Simulation summary

According to HSEsol, K2MgS4Si (I-42m, No. 121) has a decomposition energy ΔEd (compound minus competing phases) of 37 meV atom⁻¹.

According to r2SCAN, KBiF4 (P21) has a decomposition energy ΔEd (compound minus competing phases) of 21 meV atom⁻¹.